A15 PdV3 by r2SCAN meta-GGA -> interband part of Im ε(ω) at a photon energy of 3 eV 17, interband part of Im ε(ω) at a photon energy of 5 eV 8.6
Rh2SrSi in Pmmn by r2SCAN meta-GGA -> interband part of Im ε(ω) at a photon energy of 3 eV 11, interband part of Im ε(ω) at a photon energy of 5 eV 5.6
InNbTaC in P-3m1 by r2SCAN meta-GGA -> interband part of Im ε(ω) at a photon energy of 3 eV 20, interband part of Im ε(ω) at a photon energy of 5 eV 12
Bi5MgLa3 in P63/mcm by r2SCAN+rVV10 -> interband part of Im ε(ω) at a photon energy of 3 eV 16, interband part of Im ε(ω) at a photon energy of 5 eV 7.7